Compound	Space group	Case	Theory	Remark	Result
pristine Cu(111) slab	-	band of the bend of CH bonded to two C and Ru (mixed with the C-C stretch of CH bonded to two C and Ru; the 3rd highest in wavenumber of 6 such; 2 modes per cell) at the reacting site after the step RuCp2 → Ru(C5H5)* + C5H5*, 0.9 nm² cell	r²SCAN+rVV10	not checked against measurements; the product may have lower forms	infrared intensity (per cell, field normal to the surface) 0.2 km/mol
m-ZrO2	-	Ag replacing Zr, charge 0, spin 1/2, about C1 symmetry, nucleus: Zr with 7 O at 2.08 to 2.18 Å, 2.08 Å from the atom with the most spin	PBEsol on HSE06 geometries	a lower, rearranged state exists	quadrupole coupling eQVzz/h of ⁹¹Zr -39.6 MHz; net spin on the atom (in its Voronoi cell) -0.016 electrons
thermal ALD of Ni on Ni(111) from Ni(iPr-dad)2, then chd	-	doses: 10 Pa for 2 s then 100 Pa for 10 s, with 5 s purges, chd: 1,3-cyclohexadiene, iPr-dad: 1,4-diisopropyl-1,4-diazabutadiene	a mean-field microkinetic model on r²SCAN+rVV10//rev-vdW-DF2 (worse than guessing on published processes)	this model missed its lab check; the model has no sink for the precursor's carbon, so any that stays limits growth; self-limited growth, with solid C favoured	net Ni growth per cycle (300 °C) 0.43 atoms/nm²; net Ni growth per cycle (400 °C) 0.34 atoms/nm²
H/Mo(110) at a coverage of 14.3 atoms/nm²	-	recoil ejection of MoH from the surface, kick along the outward normal to the group MoH as a whole with ligands that it shared with its neighbours, which has 10 Mo-Mo, 2 Mo-H and 2 H-Mo bonds to the surface and whose Mo lies 1.08 Å below the highest atom, 0.84 nm² cell at 0 K	r²SCAN molecular dynamics	this method missed its lab check on differences between elements' cohesive energies; it passes close to another atom	threshold recoil energy (at which the Mo leaves as Mo) 8.21 eV
wurtzite AlN	-	complex of Ti replacing Al and Zn replacing Al, charge -1, spin 1/2, about Cs symmetry, nucleus: Al with 4 N at 1.85 to 1.90 Å, 3.19 Å from the atom with the most spin, mean of 2 alike	HSE06	the isotropic part lacks core polarization	principal ²⁷Al hyperfine value (smallest in size) 9.91 MHz; principal ²⁷Al hyperfine value (middle in size) 10.7 MHz; principal ²⁷Al hyperfine value (largest in size) 13.2 MHz
an extra Ni atom in amorphous SiOCN with 11% H	-	charge -1, Fermi level at mid-gap, mean over cells' lowest sites	r2SCAN	not checked against measurements; the glass is a bond-switching model	solution energy (against bulk Ni) 2.56 eV; solution energy (against a free Ni atom) -2.03 eV
HfZrO4	Pc	Si on Hf's site next to interstitial O, polar orthorhombic phase, Hf and Zr in alternate (001) planes, charge -1, spin 1/2, about C1 symmetry, nucleus: Zr with 8 O at 2.10 to 2.39 Å, 2.14 Å from the atom with the most spin	PBEsol on HSE06 geometries	this charge is never the stable one; the isotropic part lacks core polarization	axial ⁹¹Zr hyperfine coupling b (A∥ = a + 2b) -0.40 MHz
bilayer of boron phosphide on MoSSe (Se-Mo-S from the bottom) sliding from AbA Ba to AbA Cb stacking	-	sites lettered from the bottom, anions in capitals, strained to a common lattice	LDA	not checked against measurements; the LDA lacks long-range dispersion	interlayer binding energy (in AbA Cb stacking) 14.05 meV/Å²
non-crystalline In–Ga–Zn oxide with [In]:[Ga]:[Zn] = 2:1:3	-	O atom (bonded to 4 Zn; 3.28 Å from the defect) at an O vacancy holding one H (charge -1; as H on metal; the missing O was bonded to 2 In and 2 Zn; nearest metals In at 2.2 Å, In at 2.3 Å, Zn at 2.4 Å, Ga at 2.9 Å and Zn at 3.0 Å)	r2SCAN	such values missed their lab check; a learned potential made the glass; it may ionize in a larger cell; metals trap two of the electrons, and in HSE06 such forms are almost never as stable as charge +1	quadrupole coupling C_Q of ¹⁷O -2.66 MHz; field-gradient asymmetry η 0.06
amorphous In2O3	-	O atom (neighbours In at 2.12 Å (which has 5 O), In at 2.13 Å (5 O), In at 2.16 Å (4 O); 2.64 Å from the defect) at interstitial H (charge -1; as H on metal; nearest metals In at 1.9 Å, In at 2.0 Å, In at 2.8 Å, In at 3.0 Å and In at 3.3 Å)	r2SCAN	such values missed their lab check; a learned potential made the glass; usually not the lowest form at this charge	quadrupole coupling C_Q of ¹⁷O 4.39 MHz; field-gradient asymmetry η 0.79
HCOOH adsorbed on the Pt(111) surface	-	-	r²SCAN+rVV10//rev-vdW-DF2	the same calculation in rev-vdW-DF2 missed its lab check	adsorption energy (negative if bound) -0.82 eV; formation energy (against H2O(g), CH4(g) and H2(g)) 1.43 eV
amorphous In-Ga-O with In:Ga = 1:2	-	O atom (bonded to 3 Ga; 3.84 Å from the defect) at an O vacancy holding two H (charge +2; as one H on metal and a hydroxyl; the missing O was bonded to 2 Ga; nearest metals Ga at 1.8 Å, Ga at 2.0 Å, Ga at 2.7 Å, In at 3.3 Å and In at 3.5 Å)	HSE06 on r²SCAN geometries	such values missed their lab check; a learned potential made the glass	quadrupole coupling C_Q of ¹⁷O 4.98 MHz
the gas-phase dissociative ionization e⁻ + Fe(CO)3(PF3) → Fe(CO)3 + PF3⁺ + 2 e⁻	-	-	B2GP-PLYP-D3(BJ)//ωB97X-D3(BJ)	not checked against measurements; a ground state's spin is unsure; spin-contaminated	thermochemical threshold energy at 0 K 13.10 eV
(001) CuCl2	-	reaction Cu* + 2 Cl* + 2 CF3COOH(g) → Cu vacancy + Cu(CF3COO)2(g) + 2 HCl(g) at a top Cu atom (originally bonded to 4 Cl), 1.67 nm² cell	rev-vdW-DF2//r²SCAN+rVV10	r2SCAN+rVV10 missed its lab check on which materials etch; a lower magnetic state may exist; its electronic state is in doubt	overall reaction energy per atom removed 3.22 eV
a Si dangling bond (backed by three N) with added O near the interface of Si3N4 on the polar faces of GaN	-	1.0 Å into the amorphous Si3N4 from interface 2, the N face, (000-1), of GaN against Si3N4	HSE06	one site in one model; the site was built around H, so may be tight; a lower structure may be missing; the passivant also bonds to other atoms; its rebonding leaves an atom further out short of a bond; not checked against measurements	passivation reaction energy (negative if exothermic) exchanging atoms with O2 molecules (Fermi level at mid-gap of GaN) -2.45 eV; passivation reaction energy (negative if exothermic) from H2O, releasing H2 (Fermi level at mid-gap of GaN) 0.17 eV
Mo5Si3	No. 140	W5Si3-type structure, in shear on (110) along [001], other stresses relaxed	PBEsol	not checked against measurements	engineering shear strain at the peak stress 24.5 %
the reaction AlCl3* → AlCl2* + Cl* on Ir(111) precovered with 4.8 AlCl per nm²	-	1.03 nm² cell	harmonic transition-state theory on RPBE//rev-vdW-DF2	an adsorbed state may be short-lived	log10 of the forward rate constant in s⁻¹ (200 °C) 8.7; log10 of the forward rate constant in s⁻¹ (300 °C) 9.4; log10 of the forward rate constant in s⁻¹ (400 °C) 9.9
rhombohedral LaAlO3	R-3c	Mn migration by the interstitial mechanism, path: the lowest for long-range travel along one line, charge 0	HSE06	rough, as the host's stress is far from linear; a rival form or path lies close; the supercell may bias an open shell's anisotropy; not checked against measurements	slope of the migration barrier with tensile biaxial strain in the (001) plane -229 meV/%; slope of the migration barrier with tensile strain under uniaxial stress along [100] (minimum over orientations) -240 meV/%; slope of the migration barrier with tensile strain under uniaxial stress along [100] (maximum over orientations) 44 meV/%
baddeleyite-type HfO2	-	complex of Mg replacing Hf and Zr replacing Hf, charge -1, spin 1/2, about C1 symmetry, nucleus: O with 1 Zr at 1.97 Å, 1 Mg at 2.02 Å and 1 Hf at 2.07 Å, 2.77 Å from the atom with the most spin	HSE06	this charge is never the stable one	principal ¹⁷O hyperfine value (smallest in size) -1.16 MHz; principal ¹⁷O hyperfine value (middle in size) -1.21 MHz; principal ¹⁷O hyperfine value (largest in size) -12.4 MHz; core-polarization part of the isotropic ¹⁷O hyperfine coupling 2.87 MHz
process Mo(NH2)I4(a) → Mo(HI)(NH)I3(a) on a β-Mo2N(001) slab terminated by Mo/N	-	-	harmonic transition-state theory on r²SCAN+rVV10//rev-vdW-DF2	the same calculation in rev-vdW-DF2 missed its lab check on barriers; close to its periodic image, so may depend on the cell's size; only an estimate, as no saddle converged	log10 of the forward rate constant in s⁻¹ (200 °C) -4.3; log10 of the forward rate constant in s⁻¹ (300 °C) -0.9; log10 of the forward rate constant in s⁻¹ (400 °C) 1.4
SiO2(101) (α-cristobalite, 4.9 single silanols/nm²)	-	band of the symmetric C-H stretch of CH3 bonded to C (mixed with the antisymmetric C-H stretch of CH3 bonded to N; one mode per cell) at the reacting site before the step O-Hf(NEtMe)(OH)2* + H2O → O-Hf(OH)3* + HNEtMe (earlier: Hf(NEtMe)4 binds at O-H and loses NEtMe as HNEtMe, then H2O replaces the grafted group's NEtMe with OH, releasing HNEtMe (twice)), 1.6 nm² cell	PBEsol	-	mean length of the stretching bonds 1.103 Å
distorted cubic TaN(100) without adsorbates	-	O atom (bonded to Mo, and to Ta of the surface) of intact adsorbed MoOCl4, coverage 0.65 per nm²	PBEsol ΔSCF on r²SCAN+rVV10 geometries	its lab check passed, but had no case like this; the thin slab distorts; the surface is metastable, as it has a lower form; partly dissociated, with a bond stretched by over 18%; the slab is probably too thin, so it may be 0.4 eV off; at best metastable, as a reacted form is lower	core-level O 1s binding energy (from the Fermi level, calibrated to one measured line) 529.97 eV
Ta4N3	I4/mmm	F migration by the interstitial mechanism, on the way F takes a site of N and pushes that atom out, in the slowest direction, nearly isotropic	r²SCAN+rVV10 + harmonic transition-state theory on rescaled r²SCAN geometries and vibrations	not checked against measurements	log10 of the diffusivity in m²/s (100 °C) -41.9; log10 of the diffusivity in m²/s (400 °C) -26.2; log10 of the diffusivity in m²/s (800 °C) -19.0; activation energy of diffusion (Arrhenius slope at 400 °C) 2.59 eV; log10 of the diffusion prefactor D0 in m²/s (400 °C) -6.8
pristine tantalum (110) substrate	-	O atom (bonded to 3 Ta of the surface; one of 3 alike) of reacted O3 (split into 3 × O (on Ta)), coverage 0.81 per nm²	r²SCAN on r²SCAN+rVV10 geometries	other products may be lower	Bader charge of O (ground state) -1.22 e; Bader charge of O (with the core hole, counting its charge) -0.80 e; adsorbate's gain of Bader electrons with the core hole (which overstates the charge transfer) 0.58; range of the initial-state O 1s shifts over the like atoms (highest less lowest) 0.06 eV
non-crystalline In–Ga–Zn oxide with [In]:[Ga]:[Zn] = 3:1:1	-	O atom (bonded to 3 In at 2.04 to 2.23 Å), defect-free, quenched sample 6	HSE06 on r²SCAN geometries	such values missed their lab check; a learned potential made the glass	quadrupole coupling C_Q of ¹⁷O 6.51 MHz
gaseous AsF3	-	name: arsenic trifluoride	binary-encounter-Bethe (BEB) theory on G0W0 levels//ωB97X-D3(BJ)	not checked against measurements	total electron-impact ionization cross section at 200 eV 5.80 Å²; total electron-impact ionization cross section at 500 eV 3.78 Å²; total electron-impact ionization cross section at 1000 eV 2.39 Å²
zircon-type HfSiO4	-	interstitial Zr atom, in the lowest form on its migration path	HSE06	a rival form or path lies close; not checked against measurements	relaxation volume (charge +4, Fermi level at the valence band top) 18.6 Å³; relaxation volume (charge +4, Fermi level at the conduction band bottom) 34.4 Å³
cassiterite (SnO2)	-	Mn replacing Sn, charge 0, spin 3/2, about D2h symmetry, nucleus: O with 3 Sn at 2.05 to 2.07 Å, 3.8 Å from the atom with the most spin, mean of 4 alike	r²SCAN on HSE06 geometries	-	quadrupole coupling eQVzz/h of ¹⁷O 6.31 MHz; net spin on the atom (in its Voronoi cell) 0.005 electrons
hydroxylated wz-ZnO(0001) with 5.6 bridging OH per nm²	-	reaction O-SnMe3* + H2O → O-SnMe2(OH)* + CH4 (co-reactant's ligand exchange; following O-H* + SnMe4 → O-SnMe3* + CH4; the grafted Sn is bonded to one O of the surface), 1.08 nm² cell	ωB97M-V//r²SCAN+rVV10	r2SCAN+rVV10 missed its lab check on barriers; a higher saddle may lie on the way; the barrier may be largely the molecule's release from another site; the polar slab has an unscreened field; the saddle covers only a later part of the step	activation barrier (from the adsorbed state) 1.37 eV; transition-state energy (relative to the separated reactants) 0.27 eV
non-crystalline In–Ga–Zn oxide with [In]:[Ga]:[Zn] = 2:3:1	-	Ga atom (neighbours O at 1.78, 1.85, 1.89 and 1.89 Å; nearest metal In at 3.09 Å; 2.41 Å from the defect) at an O vacancy (charge +1; the missing O was bonded to 1 In and 2 Ga; nearest metals In at 1.4 Å, Ga at 2.0 Å, Ga at 2.4 Å, In at 3.3 Å and Zn at 3.5 Å)	r2SCAN	not checked against measurements; a learned potential made the glass; this method's Ga and In couplings were 30 to 70% too small in two measured radicals; the isotropic part lacks core polarization; this form is never the stable one in HSE06	isotropic ⁶⁹Ga hyperfine coupling -12.8 MHz; principal ⁶⁹Ga hyperfine value (smallest in size) -12.4 MHz; principal ⁶⁹Ga hyperfine value (middle in size) -12.5 MHz; principal ⁶⁹Ga hyperfine value (largest in size) -13.6 MHz
amorphous Al2O3/bixbyite In2O3(001) interface with one nearby O atom replaced by C	-	0.4 Å into the amorphous Al2O3 from interface 1	r2SCAN	one site in one model; a metastable level in HSE06; the defect moves or rebonds away from this site; includes a wider rearrangement of the stack; the same calculation in HSE06 missed its lab check	transition level above valence band of bixbyite In2O3 (+6/+5) 1.23 eV
cristobalite-like GeSe2	No. 122	Au replacing Ge	r²SCAN+rVV10 with HSE06 band edges	-	zero phonon line (electron capture at charge 0) 1.68 eV; relaxation energy (electron capture at charge 0) 0.17 eV; mean phonon energy (electron capture at charge 0) 23 meV; lower bound on the Huang Rhys factor (electron capture at charge 0) 7.4; classical barrier to nonradiative capture (electron capture at charge 0) 3.40 eV; emission width at 300 K (electron capture at charge 0) 0.23 eV